compound; symmetry; case; functional; remark; result; expt.
orthorhombic ordered Cd0.75Zn0.25Te; Amm2; -; PBEsol; -; softest optical mode frequency at q = 0 (negative if unstable) 27.72 cm^-1; -
CsLi2TeCl; I4mm; -; PBEsol; -; "softest optical mode frequency at q = 0 (negative if unstable) 53.59 cm^-1; mean high-frequency relative permittivity 3.841; polarization-averaged long-wavelength refractive index 1.960; optical birefringence (extraordinary minus ordinary) -0.080"; -
cubic ordered YGa0.5Al0.5; Fm-3m; -; MACE-MPA-0 (machine-learned potential); -; softest optical mode frequency at q = 0 (negative if unstable) 127.9 cm^-1; -
trigonal Al6P3AsSb2; P3m1; -0.5% axial strain in the [0001] direction; PBEsol; -; "softest optical mode frequency at q = 0 (negative if unstable) 34.98 cm^-1; κl,avg (300 K) 15.77 W m⁻¹ K⁻¹; phonon thermal conductivity κph in the plane normal to c at 300 K 20.68 W m⁻¹ K⁻¹; direction-averaged lattice contribution to the thermal conductivity at 300 K with every element isotopically pure 15.83 W m⁻¹ K⁻¹"; -
rhombohedral AgInTe2; R3m; -; PBEsol; "metallic, and in good metals electrons carry most of the heat; the lattice part leaves out scattering by electrons, so may be too high"; "softest optical mode frequency at q = 0 (negative if unstable) 25.46 cm^-1; κl,avg (300 K) 1.944 W m⁻¹ K⁻¹; phonon thermal conductivity κph in the plane normal to c at 300 K 2.142 W m⁻¹ K⁻¹; direction-averaged lattice contribution to the thermal conductivity at 300 K with every element isotopically pure 1.951 W m⁻¹ K⁻¹"; AgInTe2 (chalcopyrite, I-42d): thermal conductivity 0.015 W/(cm K)
rhombohedral AgCNS; R3m; -; PBEsol; -; softest optical mode frequency at q = 0 (negative if unstable) 67.89 cm^-1; -
rhombohedral PbSnS2; R-3m; -; r2SCAN; -; softest optical mode frequency at q = 0 (negative if unstable) -54.74 cm^-1; -
tetragonal Hf2GaPb3; P-4m2; external pressure of 3 GPa; r2SCAN; -; softest optical mode frequency at q = 0 (negative if unstable) 29.37 cm^-1; -